{"formula": "K2AcNpSe4", "sg": "P2/m", "xc": "r2SCAN+rVV10", "VB1–VB2 splitting in the spin channel of the VBM [eV]": 0.24}
{"formula": "orthorhombic CuCl2·2H2O", "sg": "Pmna, #53", "xc": "r2SCAN+rVV10", "VB1–VB2 splitting in the spin channel of the VBM [eV]": 0.00}
{"formula": "rhombohedral CsNa2CeI6", "sg": "R3, #146", "xc": "r2SCAN+U", "VB1–VB2 splitting in the spin channel of the VBM [eV]": 0.45, "energy spacing ΔE between the α- and β-spin valence-band tops [eV]": 0.45}
{"formula": "orthorhombic Ag2RuO4", "sg": "Pnma, #62", "xc": "r2SCAN meta-GGA", "VB1–VB2 splitting in the spin channel of the VBM [eV]": 0.05}
{"formula": "tetragonal SrRuO4", "sg": "I4_1/a, #88", "xc": "r2SCAN meta-GGA", "VB1–VB2 splitting in the spin channel of the VBM [eV]": 0.06}
{"formula": "monoclinic KCoHfS3", "sg": "P2_1/m, #11", "xc": "r2SCAN meta-GGA", "VB1–VB2 splitting in the spin channel of the VBM [eV]": 0.37}
{"formula": "cubic NaPuCl6", "sg": "Fm-3m, #225", "xc": "r2SCAN+rVV10", "VB1–VB2 splitting in the spin channel of the VBM [eV]": 0.00}
{"formula": "monoclinic K3NaRu2O8", "sg": "C2/c, #15", "xc": "r2SCAN meta-GGA", "VB1–VB2 splitting in the spin channel of the VBM [eV]": 0.00}